Benchmark for gadolinium scandium gallium garnet (Gd3Sc2Ga3O12)

### Young's modulus
| source | value | notes |
|---|---|---|
| r2SCAN | 207 GPa | calculated |
| experiment | 210 GPa | - |
| experiment | 205 GPa | garnet, single crystal |
| experiment | 212 GPa | garnet, single crystal |

### Density
| source | value | notes |
|---|---|---|
| r2SCAN | 6.43 g/cm³ | calculated |
| experiment | 6.44 g/cm³ | garnet |
| experiment | 6.5 g/cm³ | garnet, single crystal, undoped |
| experiment | 6.439 g/cm³ | garnet, single crystal, 300 K, undoped |

### Band gap
| source | value | notes |
|---|---|---|
| r2SCAN | 4.24 eV | calculated |
| HSE06 | 5.36 eV | calculated |
| experiment | 6.4 eV | garnet, 298 K |